With r2SCAN+rVV10, we obtain for Cl-exchanged Si(111):H (one H per top Si atom) with 7.8 H per nm² converted to Cl (periodic surface cell, 1.15 nm² in area) (remark: from a provisional projection) an average back-bond ICOHP to Si before surface modification (bonds that stay intact, surface Si that receives 1 added Cl) of -5.55 eV and a back-bond strength as mean ICOHP after modification, intact Si–Si bonds of surface Si bonded to 1 added Cl of -5.52 eV.